{"formula": "amorphous InGaZnO_x (In/Ga/Zn molar ratio 3/1/2)", "case": "O atom (bonded to 3 In at 2.05 to 2.08 Å), undefected host, quenched structure no. 2", "xc": "HSE06 on r²SCAN geometries", "remark": "such values missed their lab check; a learned potential made the glass", "electric quadrupole coupling constant C_Q of the O-17 nucleus [MHz]": 4.68}
{"formula": "amorphous InGaZnO4", "case": "O atom (bonded to 1 In and 2 Ga; 2.89 Å from the defect) at interstitial H (charge -1; as a hydroxyl; nearest metals Ga at 2.5 Å, Zn at 2.7 Å, In at 3.0 Å, In at 3.2 Å and Zn at 3.6 Å)", "xc": "LAK on r²SCAN geometries", "remark": "such values missed their lab check; a learned potential made the glass; metals trap two of the electrons, and in HSE06 such forms are almost never as stable as charge +1; includes a lasting rearrangement of the glass", "electric quadrupole coupling constant C_Q of the O-17 nucleus [MHz]": 4.63}
{"formula": "amorphous InGaZnO_x (In/Ga/Zn molar ratio 2/1/1)", "case": "O atom (bonded to 2 In, 1 Ga and 1 Zn at 1.96 to 2.16 Å), undefected host, quenched structure no. 2", "xc": "r²SCAN with semicore states", "remark": "such values missed their lab check; a learned potential made the glass", "electric quadrupole coupling constant C_Q of the O-17 nucleus [MHz]": -2.43}
{"formula": "amorphous InGaZnO_x (In/Ga/Zn molar ratio 10/1/1)", "case": "O atom (bonded to 4 In; 3.35 Å from the defect) at an O vacancy holding one H (charge -1; as H on metal; the missing O was bonded to 3 In; nearest metals In at 2.1 Å, In at 2.2 Å, In at 2.3 Å, In at 2.6 Å and In at 3.6 Å)", "xc": "LAK on r²SCAN geometries", "remark": "such values missed their lab check; a learned potential made the glass; it may ionize in a larger cell; metals trap two of the electrons, and in HSE06 such forms are almost never as stable as charge +1", "electric quadrupole coupling constant C_Q of the O-17 nucleus [MHz]": 1.02}
{"formula": "amorphous In-Ga mixed oxide with a molar In-to-Ga ratio of 1:2", "case": "O atom (bonded to 2 In and 1 Ga; 2.90 Å from the defect) at an O vacancy (charge 0; the missing O was bonded to 4 In; nearest metals In at 1.9 Å, In at 2.1 Å, In at 2.2 Å, Ga at 3.3 Å and In at 3.6 Å)", "xc": "HSE06 on r²SCAN geometries", "remark": "such values missed their lab check; a learned potential made the glass", "electric quadrupole coupling constant C_Q of the O-17 nucleus [MHz]": 5.29}
{"formula": "amorphous InGaZnO_x (In/Ga/Zn molar ratio 1/4/1)", "case": "O atom (bonded to 2 Ga and 1 Zn at 1.84 to 1.97 Å), undefected host, quenched structure no. 1", "xc": "r2SCAN", "remark": "such values missed their lab check; a learned potential made the glass", "electric quadrupole coupling constant C_Q of the O-17 nucleus [MHz]": 4.47, "EFG asymmetry parameter η": 0.43}
{"formula": "amorphous In2O3 (a-In2O3)", "case": "O atom (bonded to 4 In; 3.92 Å from the defect) at interstitial H (charge +1; as a hydroxyl; nearest metals In at 2.4 Å, In at 2.4 Å, In at 2.8 Å, In at 2.9 Å and In at 3.3 Å)", "xc": "r2SCAN", "remark": "such values missed their lab check; a learned potential made the glass", "electric quadrupole coupling constant C_Q of the O-17 nucleus [MHz]": -2.28, "EFG asymmetry parameter η": 0.38}
{"formula": "amorphous InGaZnO_x (In/Ga/Zn molar ratio 4/2/3)", "case": "O atom (bonded to 2 In, 1 Ga and 1 Zn; 3.91 Å from the defect) at an O vacancy (charge 0; the missing O was bonded to 2 In and 1 Ga; nearest metals Ga at 1.6 Å, In at 1.8 Å, In at 1.9 Å, In at 3.1 Å and Ga at 3.3 Å)", "xc": "HSE06 on r²SCAN geometries", "remark": "such values missed their lab check; a learned potential made the glass", "electric quadrupole coupling constant C_Q of the O-17 nucleus [MHz]": 2.46}
{"formula": "amorphous In-Ga-Zn oxide (In:Ga:Zn = 1:1:2)", "case": "O atom (bonded to 2 In and 1 Ga at 1.83 to 2.16 Å), defect-free, quenched sample 6", "xc": "HSE06 on r²SCAN geometries", "remark": "such values missed their lab check; a learned potential made the glass", "electric quadrupole coupling constant C_Q of the O-17 nucleus [MHz]": 6.13}
{"formula": "amorphous InGaZnO_x (In/Ga/Zn molar ratio 1/3/2)", "case": "O atom (bonded to 1 In and 2 Ga; 2.18 Å from the defect) at interstitial H (charge +1; as a hydroxyl; nearest metals Ga at 2.4 Å, Zn at 2.5 Å, Ga at 2.9 Å, In at 3.0 Å and In at 3.0 Å)", "xc": "r2SCAN", "remark": "such values missed their lab check; a learned potential made the glass", "electric quadrupole coupling constant C_Q of the O-17 nucleus [MHz]": 4.80, "EFG asymmetry parameter η": 0.16}
{"formula": "amorphous In-Ga-Zn oxide (In:Ga:Zn = 1:2:1)", "case": "O atom (bonded to 2 In and 1 Ga; 2.89 Å from the defect) at an O vacancy (charge 0; the missing O was bonded to 1 In, 1 Ga and 1 Zn; nearest metals Ga at 1.6 Å, Zn at 1.8 Å, In at 2.0 Å, Zn at 3.4 Å and Ga at 3.5 Å)", "xc": "LAK on r²SCAN geometries", "remark": "such values missed their lab check; a learned potential made the glass", "electric quadrupole coupling constant C_Q of the O-17 nucleus [MHz]": 4.73}
{"formula": "amorphous In-Ga mixed oxide with a molar In-to-Ga ratio of 1:5", "case": "O atom (bonded to 3 Ga; 3.04 Å from the defect) at an O vacancy holding two H (charge +2; as one H on metal and a hydroxyl; the missing O was bonded to 3 Ga; nearest metals Ga at 2.0 Å, Ga at 2.2 Å, Ga at 2.6 Å, Ga at 3.2 Å and Ga at 3.4 Å)", "xc": "HSE06 on r²SCAN geometries", "remark": "such values missed their lab check; a learned potential made the glass", "electric quadrupole coupling constant C_Q of the O-17 nucleus [MHz]": 5.50}
{"formula": "amorphous In-Ga oxide (In:Ga = 1:1)", "case": "O atom (bonded to 1 In and 2 Ga at 1.88 to 2.14 Å), defect-free, quenched sample 2", "xc": "r²SCAN with semicore states", "remark": "such values missed their lab check; a learned potential made the glass", "electric quadrupole coupling constant C_Q of the O-17 nucleus [MHz]": 4.65}
{"formula": "amorphous In-Ga oxide (In:Ga = 3:1)", "case": "O atom (bonded to 2 In and 1 Ga; 3.58 Å from the defect) at interstitial H (charge -1; as a hydroxyl; nearest metals In at 2.6 Å, In at 2.8 Å, In at 2.8 Å, In at 2.9 Å and Ga at 3.0 Å)", "xc": "HSE06 on r²SCAN geometries", "remark": "such values missed their lab check; a learned potential made the glass; the structure isn't a minimum in HSE06; it may ionize in a larger cell; metals trap two of the electrons, and in HSE06 such forms are almost never as stable as charge +1; includes a lasting rearrangement of the glass", "electric quadrupole coupling constant C_Q of the O-17 nucleus [MHz]": 5.57}
{"formula": "amorphous InGaZnO_x (In/Ga/Zn molar ratio 1/1/4)", "case": "O atom (neighbours Ga at 1.89 Å (which has 4 O), Zn at 1.96 Å (4 O), Zn at 2.04 Å (4 O), Zn at 2.09 Å (5 O); 2.46 Å from the defect) at an O vacancy (charge +2; the missing O was bonded to 1 In and 3 Zn; nearest metals Zn at 2.0 Å, Zn at 2.3 Å, In at 2.4 Å, Zn at 2.6 Å and Zn at 3.3 Å)", "xc": "r2SCAN", "remark": "such values missed their lab check; a learned potential made the glass; the sign means little, as η is near 1", "electric quadrupole coupling constant C_Q of the O-17 nucleus [MHz]": -2.95, "EFG asymmetry parameter η": 0.86}
{"formula": "amorphous In-Zn mixed oxide with a molar In-to-Zn ratio of 1:1", "case": "O atom (bonded to 4 In; 3.21 Å from the defect) at interstitial H (charge -1; as a hydroxyl; nearest metals In at 2.6 Å, In at 2.6 Å, Zn at 2.7 Å, In at 2.7 Å and Zn at 2.7 Å)", "xc": "HSE06 on r²SCAN geometries", "remark": "such values missed their lab check; a learned potential made the glass; the structure isn't a minimum in HSE06; it may ionize in a larger cell; metals trap two of the electrons, and in HSE06 such forms are almost never as stable as charge +1; includes a lasting rearrangement of the glass", "electric quadrupole coupling constant C_Q of the O-17 nucleus [MHz]": -1.85}
{"formula": "amorphous In-Zn mixed oxide with a molar In-to-Zn ratio of 1:3", "case": "O atom (bonded to 2 In and 1 Zn; 2.68 Å from the defect) at interstitial H (charge +1; as a hydroxyl; nearest metals Zn at 2.4 Å, Zn at 2.5 Å, Zn at 2.6 Å, In at 2.7 Å and Zn at 2.8 Å)", "xc": "HSE06 on r²SCAN geometries", "remark": "such values missed their lab check; a learned potential made the glass; includes a lasting rearrangement of the glass", "electric quadrupole coupling constant C_Q of the O-17 nucleus [MHz]": -4.08}
{"formula": "amorphous In-Ga-Zn oxide (In:Ga:Zn = 4:1:1)", "case": "O atom (bonded to 1 In and 2 Ga; 3.57 Å from the defect) at an O vacancy holding one H (charge -1; as H on metal; the missing O was bonded to 3 In and 1 Ga; nearest metals In at 2.2 Å, In at 2.2 Å, Ga at 2.6 Å, In at 2.9 Å and In at 3.0 Å)", "xc": "LAK on r²SCAN geometries", "remark": "such values missed their lab check; a learned potential made the glass; metals trap two of the electrons, and in HSE06 such forms are almost never as stable as charge +1; includes a lasting rearrangement of the glass", "electric quadrupole coupling constant C_Q of the O-17 nucleus [MHz]": 4.90}
{"formula": "amorphous InGaZnO_x (In/Ga/Zn molar ratio 5/1/6)", "case": "O atom (bonded to 3 In and 1 Zn; 2.95 Å from the defect) at an O vacancy (charge 0; the missing O was bonded to 1 In and 3 Zn; nearest metals In at 1.5 Å, Zn at 1.8 Å, Zn at 1.9 Å, Zn at 2.6 Å and Zn at 3.0 Å)", "xc": "HSE06 on r²SCAN geometries", "remark": "such values missed their lab check; a learned potential made the glass", "electric quadrupole coupling constant C_Q of the O-17 nucleus [MHz]": 2.97}
{"formula": "amorphous In-Zn mixed oxide with a molar In-to-Zn ratio of 1:5", "case": "O atom (bonded to 3 Zn; to 4 Zn without the defect; 2.60 Å from the defect) at interstitial H (charge +1; as a hydroxyl; nearest metals Zn at 2.3 Å, Zn at 2.4 Å, Zn at 2.4 Å, Zn at 2.5 Å and Zn at 2.9 Å)", "xc": "r2SCAN", "remark": "such values missed their lab check; a learned potential made the glass; includes a lasting rearrangement of the glass", "electric quadrupole coupling constant C_Q of the O-17 nucleus [MHz]": -2.50, "EFG asymmetry parameter η": 0.59}
{"formula": "amorphous InGaZnO_x (In/Ga/Zn molar ratio 2/1/2)", "case": "O atom (bonded to 2 In and 2 Ga at 1.89 to 2.27 Å), undefected host, quenched structure no. 4", "xc": "r2SCAN", "remark": "such values missed their lab check; a learned potential made the glass", "electric quadrupole coupling constant C_Q of the O-17 nucleus [MHz]": -2.58, "EFG asymmetry parameter η": 0.88}
{"formula": "amorphous InGaZnO_x (In/Ga/Zn molar ratio 2/2/1)", "case": "O atom (bonded to 3 In and 1 Zn at 2.02 to 2.35 Å), undefected host, quenched structure no. 2", "xc": "HSE06 on r²SCAN geometries", "remark": "such values missed their lab check; a learned potential made the glass", "electric quadrupole coupling constant C_Q of the O-17 nucleus [MHz]": -2.54}
{"formula": "amorphous Ga2O3", "case": "O atom (bonded to 3 Ga at 1.85 to 2.00 Å) (the lower in coupling of 2 such), defect-free, quenched sample 3", "xc": "HSE06 on r²SCAN geometries", "remark": "such values missed their lab check; a learned potential made the glass", "electric quadrupole coupling constant C_Q of the O-17 nucleus [MHz]": 5.87}
{"formula": "amorphous InGaZnO_x (In/Ga/Zn molar ratio 3/1/1)", "case": "O atom (bonded to 4 In at 2.12 to 2.29 Å), undefected host, quenched structure no. 3", "xc": "r2SCAN", "remark": "such values missed their lab check; a learned potential made the glass", "electric quadrupole coupling constant C_Q of the O-17 nucleus [MHz]": 2.89, "EFG asymmetry parameter η": 0.57}
{"formula": "amorphous Ga-Zn mixed oxide with a molar Ga-to-Zn ratio of 1:1", "case": "O atom (bonded to 1 Ga and 3 Zn; 2.93 Å from the defect) at interstitial H (charge -1; as H on metal; nearest metals Zn at 1.7 Å, Zn at 1.9 Å, Zn at 2.3 Å, Zn at 2.8 Å and Zn at 3.0 Å)", "xc": "r2SCAN", "remark": "such values missed their lab check; a learned potential made the glass; usually not the lowest form at this charge; includes a lasting rearrangement of the glass", "electric quadrupole coupling constant C_Q of the O-17 nucleus [MHz]": 2.34, "EFG asymmetry parameter η": 0.49}